First-principles data

According to WC, KNa2ZnH5 (space group Immm) (-1.5% biaxial strain in the (001) plane) has an E(ε) − E(0) of 1.331 meV atom⁻¹ and a ⟨σ∥⟩ (tension positive) of -1.129 GPa.

According to MACE-MPA-0 (machine-learned potential), AcCuOTe (space group P4/nmm) (+2% biaxial strain in the (001) plane, other dimensions held) has an E(ε) − E(0) of 9.047 meV atom⁻¹ and a ⟨σ∥⟩ (tension positive) of 3.188 GPa.

At the PET-OMAD-S (machine-learned potential) level, AgCu8 (space group I4/mmm) (+2.4% biaxial strain in the (001) plane, other dimensions held) shows an E(ε) − E(0) of 12.36 meV atom⁻¹ and a ⟨σ∥⟩ (tension positive) of 6.495 GPa.

According to r2SCAN, ε-tantalum nitride (space group P-62m) (+1.6% biaxial strain in the (0001) plane) (remark: doubtful) has an E(ε) − E(0) of 12.62 meV atom⁻¹.

According to PET-MAD-S 1.6 (machine-learned potential), TaNb3V4Al4 (space group Pmm2) (+1% biaxial strain in the (001) plane) has an E(ε) − E(0) of 1.922 meV atom⁻¹ and a ⟨σ∥⟩ (tension positive) of 1.931 GPa.

According to MACE-MPA-0 (machine-learned potential), SrAl2Te4 (space group I422) (-0.75% biaxial strain in the (001) plane) has an E(ε) − E(0) of 0.522 meV atom⁻¹ and a ⟨σ∥⟩ (tension positive) of -0.330 GPa.

According to r2SCAN, GaAl3N4 (space group R3m) (+2% biaxial strain in the (0001) plane) has an E(ε) − E(0) of 12.70 meV atom⁻¹ and a ⟨σ∥⟩ (tension positive) of 9.459 GPa.

At the PBEsol+D3(BJ) level, Cd3Hg2Se5 (space group R3m) (-1% biaxial strain in the (10-10) plane) shows an E(ε) − E(0) of 1.415 meV atom⁻¹ and a ⟨σ∥⟩ (tension positive) of -0.600 GPa.

According to r2SCAN, GaAl5PAs5 (space group P3m1) (-1.2% biaxial strain in the (0001) plane) has an E(ε) − E(0) of 3.745 meV atom⁻¹ and a ⟨σ∥⟩ (tension positive) of -2.266 GPa.

At the Stillinger-Weber (force field) level, HgZn4Se2Te3 (space group R3m) (+1.2% uniaxial strain along [11-20]) shows an E(ε) − E(0) of 0.747 meV atom⁻¹ and an axial stress under uniaxial loading (tensile positive) of 0.727 GPa.

At the r2SCAN level, Li3PTeSe3 (space group Cm) (+1.5% biaxial strain in the (100) plane, other dimensions held) shows an E(ε) − E(0) of 2.130 meV atom⁻¹ and a ⟨σ∥⟩ (tension positive) of 0.894 GPa.

According to PET-MAD-S 1.6 (machine-learned potential), In2Al2PAs3 (space group P3m1) (-2.4% biaxial strain in the (10-10) plane) has an E(ε) − E(0) of 11.18 meV atom⁻¹ and a ⟨σ∥⟩ (tension positive) of -3.119 GPa.

At the PBEsol level, Be3ZnSe4 (space group P-43m) (+1.5% biaxial strain in the (110) plane, other dimensions held) shows an E(ε) − E(0) of 4.230 meV atom⁻¹ and a ⟨σ∥⟩ (tension positive) of 2.615 GPa.

According to PBEsol, HfO2 (hafnium oxide) (space group Pca21) (+0.5% uniaxial strain along [100]) has an E(ε) − E(0) of 0.274 meV atom⁻¹ and an axial stress under uniaxial loading (tensile positive) of 1.590 GPa.

According to SevenNet-l3i5 (machine-learned potential), MnFeInGa (space group Pmmm) (-3% biaxial strain in the (010) plane) (remark: doubtful: it relaxed to a cell whose proportions differ from the given one's by over 8%) has an E(ε) − E(0) of 8.745 meV atom⁻¹ and a ⟨σ∥⟩ (tension positive) of -3.485 GPa.

According to LDA, Sr2TeI2 (space group P-3m1) (+1% biaxial strain in the (0001) plane) has an E(ε) − E(0) of 0.717 meV atom⁻¹ and a ⟨σ∥⟩ (tension positive) of 0.347 GPa.